Simulation summary

compound  space group  case  theory  remark  result
Mo  Im-3m, no. 229  step along [010] on the (100) surface, vicinal model: unreconstructed (501), single-height steps, terrace width = 7.8 Å  PBEsol  the same calculation in r2SCAN+rVV10 missed its lab check; not converged with the slab's thickness or the k-mesh  step energy per repeat unit along the edge 39 meV; formation energy per unit length of step edge 12.4 meV/Å
TiN  Fm-3m, no. 225  B step (close-packed, with a triangular microfacet) on the N-ended (111) surface, single-height unreconstructed steps separated by 13.8 Å terraces on (332), edge termination ranked second in stability by PBEsol at the centre of the chemical potential window, lowest coordination number 2 on N, surplus of 0.33 N atoms per period with respect to bulk and terraces  PBEsol  the same calculation in r2SCAN+rVV10 missed its lab check; may include a rearrangement that the flat terrace's cell can't make; the unreconstructed terrace may be unstable against steps  step formation energy per period at chemical potentials midway between the elemental limits 2237 meV; ledge energy per unit length at the centre of the chemical potential window set by the pure elements 751.1 meV/Å; formation energy per step period at the chemical potential of elemental titanium 2884 meV; formation energy per step period at the chemical potential of elemental nitrogen 1589 meV
CoSi2  -  open step along [11-2] on the (111) surface, fluorite structure, unreconstructed, terrace ending in a whole Si-Co-Si layer, one layer high, from the vicinal (375) surface with terraces 9.4 Å wide, lowest-energy edge termination in PBEsol at midway chemical potentials, whose least coordinated atom is Si with 5 neighbours, with 1 more Si atom per period than the crystal and its terraces would have  RPBE on rescaled PBEsol geometries  the same calculation in r2SCAN+rVV10 missed its lab check  step formation energy per period at chemical potentials midway between the elemental limits 1204 meV; ledge energy per unit length at the centre of the chemical potential window set by the pure elements 182.5 meV/Å; formation energy per step period at the chemical potential of elemental cobalt 1522 meV; formation energy per step period at the chemical potential of elemental silicon 886 meV
Ru  P6_3/mmc, no. 194  step along [1-210] (that of faces tilted towards (10-10)) on the (10-11) surface, (40-43) vicinal slab, no reconstruction, step height 1 layer, terrace width 18.2 Å, short first interlayer spacing on the terrace, lowest-energy step-edge termination (PBEsol), minimum coordination number 8 at Ru  PBEsol  the same calculation in r2SCAN+rVV10 missed its lab check; depends on the convention for the terraces' area, here their perpendicular projection  step energy per repeat unit along the edge 296 meV; formation energy per unit length of step edge 110.3 meV/Å
RuAl  Pm-3m, no. 221  step along [011] on the Al-ended (100) surface, unreconstructed, stoichiometric single-layer step, from vicinal (5 -1 1) with terrace width 10.5 Å, most stable edge termination in PBEsol at midpoint chemical potentials, its lowest-coordinated atom being 6-fold coordinated Al  PBEsol  the same calculation in r2SCAN+rVV10 missed its lab check  step energy per repeat unit along the edge 1313 meV; formation energy per unit length of step edge 311.7 meV/Å
Cu  Fm-3m  A step (close-packed, with a square microfacet) on the (111) surface, unreconstructed, one layer high, from the vicinal (557) surface with terraces 12.4 Å wide  RPBE on rescaled PBEsol geometries  the same calculation in r2SCAN+rVV10 missed its lab check  step energy per repeat unit along the edge 236 meV; formation energy per unit length of step edge 90.6 meV/Å